## potassium diiodoaurate (KAuI2) (#166)
r2SCAN+rVV10 results
quadrupole coupling size (Au): 505 MHz
highest NQR line (Au): 252 MHz

## Mg4NiIrIn2 (P-6m2)
r²SCAN results
quadrupole coupling size (Ir): 27.8 MHz
highest NQR line (Ir): 13.9 MHz